Computed values

HSE06+D3(BJ) run on C7H11NO5 (space group P-1), +2% uniaxial strain along [010] (remark: doubtful: the cell may not be fully relaxed) finished: E_strained − E_unstrained = 0.021 meV per atom
MACE-MPA-0 (machine-learned potential) run on LiAgC2 (space group P-6m2), +3% biaxial strain in the (0001) plane, other dimensions held finished: E_strained − E_unstrained = 11.20 meV per atom, average in-plane stress (σxx + σyy)/2 (tensile > 0) = 3.075 GPa
rVV10 run on C5H13N3O3 (space group P-1), +2% biaxial strain in the (001) plane finished: E_strained − E_unstrained = 0.746 meV per atom, average in-plane stress (σxx + σyy)/2 (tensile > 0) = 0.799 GPa
r2SCAN+rVV10 run on C₆H₄F₈N₂O₆ (space group #2), under biaxial strain of +1.6% in the (100) plane finished: E_strained − E_unstrained = 0.417 meV per atom, average in-plane stress (σxx + σyy)/2 (tensile > 0) = 0.403 GPa
rVV10 run on C₁₈H₁₀Cl₂O₂S₂ (space group #2), -0.75% uniaxial deformation along [100] finished: E_strained − E_unstrained = 0.075 meV per atom, longitudinal stress in uniaxial tension (+) or compression (−) = -0.113 GPa
r2SCAN+D3(BJ) run on thiourea (CH4N2S) (space group Pnma), -1.2% uniaxial strain along [001] finished: E_strained − E_unstrained = 0.112 meV per atom, longitudinal stress in uniaxial tension (+) or compression (−) = -0.261 GPa
DFT-HSE06 run on InSb (indium antimonide) (space group #53), +3% [001] uniaxial strain, lateral dimensions fixed (remark: doubtful) finished: E_strained − E_unstrained = 8.352 meV per atom
DFT-HSE06 run on In₃AuCo₂Ni₄ (space group #6), under biaxial strain of -0.75% in the (001) plane (remark: doubtful) finished: E_strained − E_unstrained = 0.896 meV per atom, average in-plane stress (σxx + σyy)/2 (tensile > 0) = -1.229 GPa
SevenNet-l3i5 (machine-learned potential) run on La2TaNbO8 (space group C2), +0.8% biaxial strain in the (100) plane finished: E_strained − E_unstrained = 0.736 meV per atom, average in-plane stress (σxx + σyy)/2 (tensile > 0) = 0.983 GPa
DFT (LDA) run on SnSSe (space group #186), under biaxial strain of +1% in the (0001) plane finished: E_strained − E_unstrained = 2.018 meV per atom, average in-plane stress (σxx + σyy)/2 (tensile > 0) = 1.367 GPa
DFT-PBEsol run on vacancy-ordered double perovskite cesium tellurium bromide, +1.5% uniaxial deformation along [001] finished: E_strained − E_unstrained = 0.265 meV per atom, longitudinal stress in uniaxial tension (+) or compression (−) = 0.191 GPa
PET-OMAD-S (machine-learned potential) run on hcp iron, shear strain of +1.2% between the [112̄0] and [11̄00] directions finished: E_strained − E_unstrained = 0.799 meV per atom, τ_shear = 2.196 GPa
PET-OMAD-S+D3(BJ) (machine-learned potential) run on WSc₆O₁₂ (space group #148), under biaxial strain of -2.4% in the (0001) plane finished: E_strained − E_unstrained = 14.18 meV per atom, average in-plane stress (σxx + σyy)/2 (tensile > 0) = -8.991 GPa
EAM (force field) run on TaCoNi2 (space group Amm2), +3% biaxial strain in the (001) plane finished: E_strained − E_unstrained = 21.11 meV per atom, average in-plane stress (σxx + σyy)/2 (tensile > 0) = 8.945 GPa
WC run on AgAlS2 (space group P3m1), -1% uniaxial strain along [11-20] finished: E_strained − E_unstrained = 0.601 meV per atom, longitudinal stress in uniaxial tension (+) or compression (−) = -1.079 GPa
MACE-MPA-0 (machine-learned potential) run on CoFePI, atomically thin sheet, biaxial in-plane strain ε = +2% finished: E_strained − E_unstrained = 4.665 meV per atom, mean in-plane 2D stress (positive = tensile) = 1.056 N/m